ZrNi6Ge6 (P-31m), Al on the Ge site (Al_Ge) (site 2 of 3), 1 out of 18 | PET-OMAD-S (machine-learned potential) | ΔE_sub: -0.61 eV
Cu2Te (C2/m), S substituting for Te, 1 in 8 | GAM | electronic density of states near the Fermi level (within about 0.4 eV): 0.213 states/eV per atom